DFT results

PrYCo4 [F-43m, No. 216]; r²SCAN (remark: 4f levels left out); calculated energy band gap 0.00 eV
cubic ZnIn2S4 [Fd-3m, No. 227], temperature: 300; r²SCAN; r2SCAN BTE lattice thermal conductivity along c at 300 K 6.42 W m-1 K-1
Fe5SiB2 [I4/mcm, No. 140]; r²SCAN; bulk elastic modulus 204 GPa
Ag6SiO4(SO4) [I41/amd, No. 141]; r²SCAN; bulk elastic modulus 86 GPa
ordered Mg0.75Hg0.25Te [P-43m, No. 215]; r2SCAN+rVV10; κL along a at 300 K (BTE, r2SCAN) 2.26 W m-1 K-1; component of the lattice thermal conductivity tensor along b at 300 K (DFT-r2SCAN, BTE) 2.26 W m-1 K-1; r2SCAN BTE lattice thermal conductivity along c at 300 K 2.26 W m-1 K-1; κ-weighted median phonon MFP (r2SCAN, BTE, 300 K) 21.0 nm; isotropic average of the lattice thermal conductivity tensor at 300 K without isotopic disorder (phonon Boltzmann equation, r2SCAN meta-GGA) 2.31 W m-1 K-1; four-phonon contribution to the total scattering rate of heat-carrying phonons at 300 K (BTE, r2SCAN) 26.2 %
NiAs-type RhTe; r2SCAN+rVV10; net magnetization 0.00 μ_B/atom
CuAlGeTe4 [I-4, No. 82]; an optimally tuned hybrid (PBE-based, with a spin-orbit correction); calculated band gap indirectness (E_dir − Eg) from the optimally tuned hybrid 0.48 eV
Ba2Nb2O7 [P-1, No. 2]; r²SCAN; cell volume per atom 17.9 Å3/atom